Calculated properties

1. non-crystalline In–Ga–Zn oxide with [In]:[Ga]:[Zn] = 2:2:1, O atom (bonded to 2 In and 1 Ga; 3.63 Å from the defect) at interstitial H (charge +1; as a hydroxyl; nearest metals Ga at 2.3 Å, Zn at 2.5 Å, Zn at 2.9 Å, In at 3.0 Å and In at 3.1 Å): HSE06 on r2SCAN geometries (remark: such values missed their lab check; a learned potential made the glass) ¹⁷O QCC (C_Q) 5.37 MHz
2. (2×2)-O_hcp/Ru(0001) at θ_O = 0.25, surface Ru atom (bonded to 9 Ru, and to O of the adsorbate; 1.2 Å below the adsorbate-free surface's top heavy atom; one of 2 alike) beside reacted O3 (split into O (on Ru) and O2 (on Ru)), surface concentration Γ = 0.99 nm⁻²: RPBE ΔSCF on r2SCAN+rVV10 geometries (remark: other products may be lower) Fermi-referenced Ru 3d5/2 XPS binding energy calibrated to a single measured peak 279.87 eV, binding energy offset of the ruthenium 3d5/2 photoemission peak from the substrate's own peak -0.13 eV
3. diffusion of Re through the fcc Ir lattice: RPBE (remark: the same calculation in r2SCAN missed its lab check) substitutional rhenium energy relative to the most stable rhenium state there 0.00 eV
4. densified amorphous SiO2, one Cl2 molecule, at one cell's bottleneck, in a ring of 10 Si and 10 O atoms, centred 2.14 Å from the nearest atom of the undisturbed glass, closest contact Cl to O 2.39 Å, at the transition state: r2SCAN+rVV10 (remark: the glass is a bond-switching model; for the intact gas, which may also react with the glass) net molecular charge (Bader) -0.03 e, molecular bond length 1.974 angstrom, maximum displacement d_max of any glass atom 1.19 angstrom, E_strain (glass) 1.53 eV, residual strain energy E_strain after removing the gas 0.08 eV
5. gas-phase dissociation TaCl4(NEtMe) → TaCl3(NEtMe) + Cl: ωB97M-V//ωB97X-D3(BJ) (remark: not checked against measurements) bond dissociation energy at 0 K 3.71 eV
6. non-crystalline In-Ga oxide of metal composition In:Ga = 1:5, In atom (bonded to 6 O; 3.06 Å from the defect) at interstitial H (charge -1; as H on metal; nearest metals Ga at 1.7 Å, In at 2.3 Å, Ga at 2.5 Å, In at 2.8 Å and In at 3.1 Å): r2SCAN (remark: such values missed their lab check, which had only other elements; a learned potential made the glass; usually not the lowest form at this charge) indium-115 quadrupolar coupling C_Q -156 MHz, EFG asymmetry parameter η 0.87
7. interstitial molecular H2 in amorphous In-Ga-Zn-O with In:Ga:Zn of 1:3:6, mean across sites adjacent to voids: HSE06 (remark: a learned potential made the glass; not checked against measurements) lowest activation energy E_a for single-step conversion of H2 to an M–H/OH pair at net charge 0 0.51 eV, lowest single-hop diffusion barrier for H2 (q = 0) 0.96 eV
8. GaSb (space group F-43m), Bi on Sb's site at the antiphase boundary on (110), charge 0: r2SCAN (VASP) relaxation volume at a bulk-like site far from the fault plane 5.3 Å³